At the transition-state theory on ωB97M-V//r²SCAN+rVV10 level, tetrakis(dimethylamido)hafnium adsorbed on a full inhibitor layer of 1,2-ethanedithiol (bound by ethanedithiol + OH* → C2H5S2* + H2O; 3.3 per nm²) on amorphous HfO2 with 6.7 OH per nm² (1.19 nm² cell) (remark: not checked against measurements; one patch of a glass that a learned potential made; with estimated vibrations) shows an Arrhenius activation energy of molecular desorption at 250 °C of 0.94 eV, a log10(k$_{des}$/s⁻¹) for molecular desorption at 150 °C of 9.2, a log10(k$_{des}$/s⁻¹) for molecular desorption at 250 °C of 11.4 and a log10(k$_{des}$/s⁻¹) for molecular desorption at 350 °C of 12.8.